Calculated properties

Cr2N (P-31m) by r2SCAN -> heat of formation -0.39 eV per atom; vs observed: formation enthalpy = -114.7 kJ/mol (298 K)
rocksalt EuS by r2SCAN -> heat of formation -2.46 eV per atom; vs observed: formation enthalpy = -451.9 kJ/mol (cubic, 298 K)
RhScAs (P6̄2m, no. 189) by PBE -> heat of formation -1.11 eV per atom
M'-TaDyO₄ by r2SCAN -> heat of formation -3.59 eV per atom
chalcopyrite-type SnZnSb₂ by r2SCAN+rVV10 -> heat of formation -0.08 eV per atom
Y₂H₃Se (P4/nmm, no. 129) by r2SCAN+rVV10 -> heat of formation -1.20 eV per atom
InLa₂K₃O₆ (C2/m, no. 12) by r2SCAN -> heat of formation -2.47 eV per atom
Co₂BiKO₆ (C2/m, no. 12), spin-restricted by r2SCAN -> heat of formation -1.31 eV per atom
Mg2Ni2Al (I4/mmm) by r2SCAN -> heat of formation -0.33 eV per atom
Ga₁₁Re₁₀Si₉ (P1, no. 1) by r2SCAN -> heat of formation -0.28 eV per atom
Cd₄Ag (P3̄m1, no. 164) by r2SCAN+rVV10 -> heat of formation 0.00 eV per atom
ZrAs2O7 (P21) by r2SCAN -> heat of formation -2.04 eV per atom